When CsF2 (I4/mmm) is calculated with r²SCAN, the cell parameter a is 4.176 Å and the lattice parameter c is 7.300 Å.